DFT results

compound, space group, case, method, remark, result
m-hafnium(IV) oxide, -, "tin dopant on a hafnium site (Sn_Hf), net magnetization 1 μB (q = -1), 0 μB (q = -2)", HSE, one charge is never the lowest (negative U); the host also self-traps holes; such energies were too low in their lab check, "vertical PL energy, valence band hole captured by the defect at q = -2 3.16 eV; Franck-Condon photoionization energy for hole release from charge -1 5.45 eV"
diamond cubic Si, Fd-3m, "interstitial Zn, net spin 0 μB at charge +2 and 1 μB at charge +1", HISS, such values missed their lab check, "vertical emission energy for radiative electron capture at charge state +2 0.88 eV; vertical defect-to-conduction-band transition energy, initial charge +1 0.90 eV; vertical PL energy, valence band hole captured by the defect at q = +1 0.51 eV; Franck-Condon photoionization energy for hole release from charge +2 0.54 eV"
beta-Si3N4, P63/m, "Hg on Si's site, net spin 1 μB at charge -3 and 0 μB at charge -4", DD-r²SCAN, it has rearranged away from the named sites; one charge is never the lowest (negative U); an unsure charge correction; such values missed their lab check, "vertical emission energy for radiative electron capture at charge state -3 0.40 eV; vertical defect-to-conduction-band transition energy, initial charge -4 2.45 eV; vertical PL energy, valence band hole captured by the defect at q = -4 4.51 eV; Franck-Condon photoionization energy for hole release from charge -3 6.55 eV"
4H-SiC, P63mc, "Pd on Si's site, on the hexagonal site of Si, net spin 3 μB at charge -1 and 2 μB at charge -2", DD-r²SCAN, such values missed their lab check, "vertical emission energy for radiative electron capture at charge state -1 0.50 eV; vertical defect-to-conduction-band transition energy, initial charge -2 1.03 eV; vertical PL energy, valence band hole captured by the defect at q = -2 2.47 eV; Franck-Condon photoionization energy for hole release from charge -1 3.00 eV"
baddeleyite (zirconium(IV) oxide), -, "lithium dopant on a zirconium site (Li_Zr), net magnetization 1 μB (q = -2), 0 μB (q = -3)", HISS, one charge is never the lowest (negative U); such values missed their lab check, "vertical emission energy for radiative electron capture at charge state -2 2.53 eV; vertical defect-to-conduction-band transition energy, initial charge -3 5.80 eV"
indium gallium zinc oxide, #10, "vacant oxygen site adjacent to a tin dopant on a gallium site (Va_O–Sn_Ga), cations ordered, O site, first shell of 2 Ga + 2 Zn with mean distance 1.99 Å, m_tot = 0 μB at q = +3 and 1 μB at q = +2, metastable (not lowest-energy) state at q = +3", DD-r²SCAN, one charge is never the lowest (negative U); the pair isn't bound at some charges; such values missed their lab check, "vertical emission energy for radiative electron capture at charge state +3 1.04 eV; vertical defect-to-conduction-band transition energy, initial charge +2 3.95 eV; vertical PL energy, valence band hole captured by the defect at q = +2 0.13 eV; Franck-Condon photoionization energy for hole release from charge +3 3.05 eV"
monoclinic gallium sesquioxide, -, "oxygen divacancy (Va_O–Va_O), on O bonded to 3 Ga at 1.91 Å on average and O bonded to 3 Ga at 1.87 Å on average, magnetization 1 μB per cell at charge +1 and 0 μB per cell at charge 0, not the lowest-energy form at charge 0", DD-r²SCAN, one charge is never the lowest (negative U); the host also self-traps holes; such values missed their lab check, "vertical PL energy, valence band hole captured by the defect at q = 0 2.45 eV; Franck-Condon photoionization energy for hole release from charge +1 5.32 eV"
gallium mononitride, -, "tungsten in an interstitial position (W_i), spin magnetic moments of 0 and 1 μB in charge states +4 and +3, respectively, metastable in charge state +3", HSE, such energies were too low in their lab check, "vertical emission energy for radiative electron capture at charge state +4 0.90 eV; vertical defect-to-conduction-band transition energy, initial charge +3 2.73 eV; vertical PL energy, valence band hole captured by the defect at q = +3 0.48 eV; Franck-Condon photoionization energy for hole release from charge +4 2.31 eV"
C, Fd-3m, "Ge on C's site next to a vacancy of C, net spin 2 μB at charge 0 and 1 μB at charge -1", r²SCAN, such energies were too low in their lab check, "vertical emission energy for radiative electron capture at charge state 0 2.80 eV; vertical defect-to-conduction-band transition energy, initial charge -1 2.87 eV; vertical PL energy, valence band hole captured by the defect at q = -1 1.48 eV; Franck-Condon photoionization energy for hole release from charge 0 1.55 eV"
α-quartz SiO2, P3221, "Sc on Si's site, net spin 1 μB at charge 0 and 0 μB at charge -1", DD-r²SCAN, such values missed their lab check, "vertical emission energy for radiative electron capture at charge state 0 5.59 eV; vertical defect-to-conduction-band transition energy, initial charge -1 8.91 eV; vertical PL energy, valence band hole captured by the defect at q = -1 1.67 eV; Franck-Condon photoionization energy for hole release from charge 0 4.99 eV"
alpha-Al2O3, R-3c, "interstitial Ir, net spin 0 μB at charge +3 and 1 μB at charge +2, in a metastable form at charge +3", r²SCAN, the same atoms are lower as another defect; such energies were too low in their lab check, "vertical emission energy for radiative electron capture at charge state +3 1.96 eV; vertical defect-to-conduction-band transition energy, initial charge +2 5.69 eV; vertical PL energy, valence band hole captured by the defect at q = +2 1.46 eV; Franck-Condon photoionization energy for hole release from charge +3 5.19 eV"
germanium, -, "substitutional yttrium dopant (Y_Ge), net magnetization 0 μB (q = +1), 1 μB (q = 0)", HISS, it has rearranged away from the named sites; one charge is never the lowest (negative U); such values missed their lab check, "vertical emission energy for radiative electron capture at charge state +1 0.86 eV; vertical defect-to-conduction-band transition energy, initial charge 0 0.98 eV; vertical PL energy, valence band hole captured by the defect at q = 0 0.08 eV; Franck-Condon photoionization energy for hole release from charge +1 0.20 eV"